Computed values

K3Nb(O2)4 in I-42m by r²SCAN → nearest-neighbour O–O distance 1.48 Å, distance between the nearest niobium and oxygen atoms 2.00 Å, distance between the nearest potassium and oxygen atoms 2.67 Å
Y2Ni4RhGe3 in P-4m2 by r²SCAN → real dielectric function ε1(633 nm) -4.8, imaginary permittivity ε″ at 633 nm 18